DFT results

r2SCAN+rVV10 predicts that a neutral missing O atom in Cu₂LuO₄ [I4₁/a] (supercell size: 28 atoms, reference: pure elements) (remark: doubtful: it includes the strain energy of another functional's geometry) has an E_form of 2.55 eV. TM predicts that a neutral missing As atom (site 2 of 3) in Y₆PAs₅ [C2/m] (supercell size: 36 atoms, reference: pure elements) (remark: doubtful: it includes the strain energy of another functional's geometry) has an E_form of 3.39 eV. PET-OMat-S (machine-learned potential) predicts that neutral antisite S on the Ti sublattice in TiMnInS₃ [Cmcm] (supercell size: 36 atoms, reference: pure elements) (remark: not the ground state) has an E_form of 5.14 eV. PBEsol gives neutral antisite Ge on the Ru sublattice in Ru₂LaGeP [I4mm] (supercell size: 25 atoms, reference: pure elements) an E_form of 2.51 eV. PBEsol+SOC gives a neutral missing Sn atom (next to 3 Ge and 1 Sn) in Sn₂SiGe₃ [P1] (supercell size: 24 atoms, reference: pure elements) (remark: doubtful: it includes the strain energy of another functional's geometry) an E_form of 1.93 eV. LDA predicts that a neutral missing Be atom in BeSr₃N₂O [P4/mmm] (supercell size: 28 atoms, reference: pure elements) (remark: doubtful: it includes the strain energy of another functional's geometry) has an E_form of 5.03 eV. r2SCAN predicts that neutral antisite Ge on the Cr sublattice in CrGeO₄ [I4₁md] (supercell size: 36 atoms, reference: pure elements) has an E_form of 1.12 eV. PBEsol gives a neutral missing Sn atom (14-fold site) in Sn₃Nb₄ [I4/mmm] (Nb-rich case, periodic cell with 35 atoms) (remark: doubtful) an E_form of 1.96 eV. AM05 predicts that a neutral H interstitial defect in AlIn₂Hf₉ [P4/mmm] (supercell size: 24 atoms, reference: pure elements) (remark: doubtful: it includes the strain energy of another functional's geometry) has an E_form of -0.70 eV. HSE06 gives neutral antisite Ag on the Al sublattice (site 1 of 3) in Al₄ZnAg₃Ba₂ [P-4m2] (supercell size: 40 atoms, reference: pure elements) (remark: doubtful: it includes the strain energy of another functional's geometry) an E_form of 0.25 eV. PBEsol predicts that a neutral missing Ag atom in Cu₉Ag [Cmmm] (Cu-rich case, periodic cell with 50 atoms) has an E_form of 1.48 eV. MACE-MPA-0+D3(BJ) (machine-learned potential) gives a neutral missing In atom (site 1 of 2) in Al₄In₃ScN₈ [C2] (supercell size: 32 atoms, reference: pure elements) (remark: doubtful: the cell, or its vacuum, may be too small for this result) an E_form of 4.76 eV.